Computed values

Formula  Space group  System  Method  Remark  Highest zone-center phonon frequency [cm-1]
Mn2Fe3Pt2Pd  Pmm2, No. 25  -  GGA-PBEsol  not the ground state; without LO-TO splitting  280
Ba7In3O2  Cmmm, No. 65  -  r²SCAN  without LO-TO splitting  256
C8H6F3NO  P-1, No. 2  pressurized to 3 GPa  r2SCAN+D3(BJ)  without LO-TO splitting  3461
Cu4NiCd  P4/mmm, No. 123  -  MACE-MPA-0 (machine-learned potential)  doubtful: it relaxed to a cell whose proportions differ from the given one's by over 8%; without LO-TO splitting  226